Calculated properties

Calculations on CsDyIr4Ge4 (P4/mmm) with r2SCAN yield a weighted surface energy of the Wulff shape of 0.67 J/m2, a fractional area of the dominant set of symmetry-equivalent faces on the Wulff polyhedron of 55 %, a particle flatness (Wulff model) of 3.19, an elongation ratio of the Wulff shape of 1, a sphericity Ψ of the equilibrium particle shape of 0.76 and a 5 nm particle formation energy of -0.441 eV per atom.
Calculations on Ga3Rh10Ti7 (P4/mmm) with r2SCAN yield a magnetic moment per atom of 0.00 μB per atom.
With r2SCAN, we obtain for ZnRb2H4 (Pnma) a compression modulus of 17 GPa.
With r2SCAN+rVV10, we obtain for Sc3SbTe2 (Immm) a compression modulus of 69 GPa.